Na₃LaMn₃O₃(AsO₄)₃ (P6₃/m, hexagonal) was studied in r2SCAN+U, where its mean Na Bader volume equals 9.5 Å^3, its mean La Bader volume equals 17.8 Å^3, its mean Mn Bader volume equals 7.8 Å^3, its mean As Bader volume equals 7.7 Å^3 and its mean O Bader volume equals 15.4 Å^3.